Task: estimate the HSE06 result for cubic Ga₄Ni₄Ca₃ [No. 217] (DFT-r2SCAN optimised crystal structure).
Answer: ρλ at constant λ 22.9 ×10⁻¹⁶ Ω m²

Q: What does r²SCAN give for a Zn atom (bonded to 4 O; 3.24 Å from the defect) at an O vacancy holding one H (charge -1; as H on metal; the missing O was bonded to 1 Ga and 2 Zn; nearest metals Zn at 1.8 Å, Zn at 2.5 Å, Ga at 2.7 Å, Zn at 3.4 Å and Ga at 3.8 Å) in InGaZnO₄ in a low-density amorphous state at 5.53 g/cm³ (remark: such values missed their lab check; a learned potential made the glass; metals trap two of the electrons, and in HSE06 such forms are almost never as stable as charge +1)?
A: The ⁶⁷Zn quadrupole coupling C_Q (eQV_zz/h) is 32.7 MHz and the quadrupole asymmetry parameter η is 0.43.

Task: estimate the GGA-PBEsol result for the band of the scissor of CH2 bonded to C and N (mixed with the antisymmetric deformation of CH3 bonded to N; antisymmetric deformation of CH3 bonded to C; 2 modes per cell) at the reacting site after the step N-H* + Hf(NEtMe)4 → N-Hf(NEtMe)3* + HNEtMe on α-cristobalite SiO2(101) with 4.9 NH2 per nm² (1.6 nm² cell) (remark: not checked against measurements; one of several forms of this termination; the product may have lower forms; rough, from few k-points).
Answer: integrated IR absorption intensity per cell, summed over both in-plane polarisations 5.3 km/mol

Q: What does PBEsol on rescaled r2SCAN geometries (VASP) give for Zn substituting for Ga at an intrinsic stacking fault (ISF) on (111) in cubic GaP [No. 216] (net charge -1 e) (remark: not checked against measurements; uncertain by about 0.005 eV from the potential step across the fault)?
A: The dopant segregation energy at the site closest to the fault plane, taken from the side of the polar fault with the lower dopant energy, negative values meaning segregation is favored is 0.015 eV and the dopant segregation energy at the most favorable site near the fault, taken from the side of the polar fault with the lower dopant energy, negative values meaning segregation is favored is 0.007 eV.

Q: What does TASK on r2SCAN geometries give for InGaZnO₄ (R3m) containing 3.1×10²¹ cm⁻³ of Hf_Zn defects (25% of Zn sites) (host crystal with unmixed Ga and Zn layers at its undoped r2SCAN lattice constants, regularly spaced neutral dopants, without spin-orbit effects) (remark: not checked against measurements)?
A: The free-electron-to-donor ratio n/ND is 2.

Q: What does HSE06 ΔSCF on r2SCAN geometries give for an In atom (neighbours O at 2.10, 2.23, 2.24, 2.30 and 2.35 Å; H at 1.85 Å; nearest metal In at 3.12 Å; 1.85 Å from the defect) at an O vacancy holding one H (charge +1; as H on metal; the missing O was bonded to 3 In and 1 Zn; nearest metals In at 2.0 Å, In at 2.4 Å, In at 2.5 Å, Zn at 2.9 Å and In at 3.4 Å) in amorphous In-Ga-Zn-O (In:Ga:Zn = 5:1:3) (remark: not checked against measurements; a learned potential made the glass; the structure isn't a minimum in HSE06; without the cell's charged background, about 0.2 eV higher per unit of positive charge)?
A: The core-electron binding energy shift ΔCEBE of In 3d from the In mean in the defect-free film is -0.08 eV.

Task: estimate the r2SCAN+rVV10 result for polar orthorhombic (Pca21) ZrO2 with Mg on 3.12% of the cation sites and compensating vacancies on 1.56% of the O sites ((111) film at +3% biaxial strain, one quasi-random Zr31MgO63 cell) (remark: not checked against measurements; the polar phase is strongly distorted).
Answer: calculated band gap (counting any defect levels) 4.1 eV

Q: What does harmonic transition-state theory on r2SCAN+rVV10//rev-vdW-DF2 give for the reaction Si3H8* + Cl* → SiH3SiH2SiH2* + HCl* on Si-terminated ZrSi2(021) (axes c < a < b) (remark: the same calculation in rev-vdW-DF2 missed its lab check on barriers; a pose with a barely broken bond is lower; a lower minimum lies just before the saddle; probably too high; only an estimate, as no saddle converged; further bonds break past the saddle)?
A: The log10 of the forward rate coefficient in s⁻¹ per surface site at 200 °C, for unit coverages of the reactants is 6.1, the log10 of the forward rate coefficient in s⁻¹ per surface site at 300 °C, for unit coverages of the reactants is 7.5 and the log10 of the forward rate coefficient in s⁻¹ per surface site at 400 °C, for unit coverages of the reactants is 8.5.

Task: estimate the DD-RSH-CAM result for a Bᵢ center in cubic diamond (C) (remark: a lower state may be missing; the guest may have taken a host atom's site; this method missed its lab check).
Answer: lowest stable net charge -2 e

Task: estimate the HSE06-D3(BJ)//r2SCAN+rVV10 with a CCSD(T) cluster correction result for the reaction SiH2Cl2(g) + Cl* → H* + SiHCl3(g) (exchange with a surface group; the two bonds swap partners) at a surface Ge atom on chlorine-covered germanium (111) surface (1.25 nm² surface cell) (remark: not checked against measurements).
Answer: Ea (relative to the adsorbed state) 2.22 eV, ETS relative to separated reactants 1.93 eV, reverse reaction barrier relative to the adsorbed product state 2.62 eV and energetic span of the reaction path, desorption included (largest rise from any state to a later one) 2.22 eV

Q: What does r2SCAN+rVV10 give for O on an outer site of S in free-standing monolayer TiS3 (remark: an unsure charge correction; such values missed their lab check)?
A: The transition level ε(2-/0) measured from the VBM is 1.16 eV, the transition level ε(2-/0) measured down from the CBM is -0.64 eV and the position of the 0/-2 defect transition level relative to E_vac is -4.43 eV.

Task: estimate the r2SCAN+rVV10//rev-vdW-DF2 result for Cl atom transfer from adsorbed SiH₃Cl to the Si-terminated C54-TiSi₂(111) surface, leaving SiH₃* (remark: the same calculation in rev-vdW-DF2 missed its lab check).
Answer: ETS relative to the gas-phase reactant -0.06 eV

Task: estimate the ωB97X-D3(BJ) result for gaseous NMe2Pr⁺ (doublet, cation of: N,N-dimethylpropylamine).
Answer: highest Hirshfeld spin density on any one CH₃ group 0.12, min. Hirshfeld spin on one CH₂ group 0.06, highest Hirshfeld spin density on any one CH₂ group 0.07 and Hirshfeld spin population on the N atom 0.64

Task: estimate the HSE06 (relaxed in HSE06) result for a peroxide defect formed by hole self-trapping (charge state +2) in amorphous In-Ga-Zn-O (In:Ga:Zn = 1:2:1) (on atoms within a few Å of an O site at the top of the valence band, originally bonded to Ga at 1.88 Å, Zn at 1.95 Å, Zn at 2.00 Å, Zn at 2.08 Å, Fermi level at the conduction band minimum, against the perfect film) (remark: a learned potential made the glass; not checked against measurements, and a related check on crystals missed; one site in one model).
Answer: E_f (q = +2) 3.40 eV

Task: estimate the HSE06 result for a vacancy of Si next to interstitial Li in diamond cubic Si [Fd-3m] (charge +1, spin 1, about Cs symmetry, nucleus: Si with 3 Si at 2.31 to 2.35 Å and 1 Li at 2.46 Å, with the most spin, mean of 2 alike) (remark: the isotropic part lacks core polarization).
Answer: ²⁹Si HFC Axx (principal value of smallest magnitude) -16.7 MHz, intermediate-magnitude principal value of the ²⁹Si hyperfine tensor -17.4 MHz and ²⁹Si principal hyperfine coupling constant of largest magnitude -91.9 MHz

Q: What does harmonic transition-state theory on rev-vdW-DF2 give for the reaction Ti(N(CH3)2)(Cp)* → Ti(Cp)* + N(CH3)2* on Al-terminated Al3Ti(110) (remark: this method missed its lab check on barriers; the program warned about an electronic state)?
A: The base-10 logarithm of the forward reaction rate constant in s⁻¹ at 200 °C is 4.0, the base-10 logarithm of the forward reaction rate constant in s⁻¹ at 300 °C is 5.6, the base-10 logarithm of the forward reaction rate constant in s⁻¹ at 400 °C is 6.8 and the common logarithm of the rate constant of the back reaction in s⁻¹ per site, at 300 °C and unit coverages is 4.9.

Q: What does transition-state theory on rev-vdW-DF2//r2SCAN+rVV10 give for the reaction MoO2Cl2 → MoO2Cl* + Cl* at a full inhibitor layer of butylphosphonic acid (bound by BuPO3H2 → PC4H10O3* + ½ H2; 5.4 per nm²) on clean (110) facet of W (supercell area 1.48 nm², p_gas = 10 Pa) (remark: not checked against measurements; an inhibitor lifts off the surface, over an unknown barrier; from a constrained structure, not a true saddle; includes a rearrangement of the surface; the adsorbed precursor is ionized, so this holds only at about one per cell; the inhibitors move aside, over an unknown barrier; the top may be a constrained point on the way into the layer; with estimated vibrations)?
A: The log10 of the rate constant from the adsorbed state in s⁻¹ at 400 °C is 0.1.

Q: What does ωB97X-D3(BJ) give for gaseous SiHClBr2⁺ (doublet, cation of: dibromochlorosilane)?
A: The Hirshfeld charge on Si is 0.43 e, the Hirshfeld charge on H is 0.01 e, the Hirshfeld charge on Cl is 0.05 e, the Hirshfeld partial charge on each bromine atom is 0.26 e, the Hirshfeld spin population on the Si atom is 0.01 and the Hirshfeld spin population on the H atom is 0.00.

Q: What does scalar-relativistic r2SCAN give for the ruthenium–osmium neutral-atom pair in isolation (lowest-lying electronic state obtained)?
A: The highest occupied molecular orbital (HOMO) energy at r = 0.9 Å is -4.39 eV, the highest occupied molecular orbital (HOMO) energy at r = 1 Å is -4.43 eV, the highest occupied molecular orbital (HOMO) energy at r = 1.1 Å is -4.39 eV, the highest occupied molecular orbital (HOMO) energy at r = 1.2 Å is -3.52 eV, the highest occupied molecular orbital (HOMO) energy at r = 1.3 Å is -3.83 eV and the highest occupied molecular orbital (HOMO) energy at r = 1.4 Å is -3.88 eV.

Task: estimate the PBE0-D3(BJ)//ωB97X-D3(BJ) result for the gas-phase protolysis Ir(acac)(CO)2 + HI → IrI(CO)2 + Hacac (Hacac: acetylacetone (enol), acac: acetylacetonate) (remark: the same calculation in ωB97M-V missed its lab check on transition metals' reaction enthalpies).
Answer: enthalpy change from reactants to products at 298 K 52.9 kJ/mol

Q: What does r2SCAN+rVV10 give for coherently strained Cu on Mo(110) (2-layer film)?
A: The WF is 4.36 eV, the d_min(first layer–Mo_sub) is 2.60 Å, the Bader charge q per atom, first atomic layer is -0.14 e, the abs(ms) per atom in the topmost layer, Hirshfeld partitioning is 0.00 μB and the top-layer εd relative to EF is -2.26 eV.

Q: What does rev-vdW-DF2 give for TiI4 adsorbed on bare Co(0001) (coverage 1.19 per nm², intact) (remark: the same calculation in r2SCAN+rVV10 missed its lab check; partly dissociated, with a bond stretched by over 18%)?
A: The adsorption energy, defined as E(adsorbate/surface) − E(surface) − E(free adsorbate) is -4.52 eV.

Task: estimate the r2SCAN-D4//PBE0-D3(BJ) result for the gas-phase reaction TiCp2(NMe2)2 → TiCp2H(NMe2) + MeN=CH2 (remark: not checked against measurements).
Answer: enthalpy of activation, ΔH‡, at T = 298 K for one step 184.0 kJ/mol

Task: estimate the rev-vdW-DF2 result for the dissociation of adsorbed N₂H₄ into adsorbed NH₂NH and H on Ru(0001) with 1.9 preadsorbed Cp ligands per nm² (surface cell area 1.59 nm²) (remark: this method missed its lab check on clean surfaces' barriers; any barrier to entering the layer is left out).
Answer: ETS relative to the gas-phase reactant -0.46 eV